Q: What does r2SCAN give for YAu3Zn2 in P6_3/mmc?
A: The volume is 18.5 Å³/atom.

Q: What does r²SCAN+rVV10 give for C9H16O5S in P21?
A: The volume is 8.2 Å³/atom.

Task: estimate the r2SCAN result for BaIrPdGe2 in I-4m2.
Answer: volume 22.1 Å³/atom

Task: estimate the r2SCAN result for YRh3Zn2 in P6/mmm.
Answer: volume 16.6 Å³/atom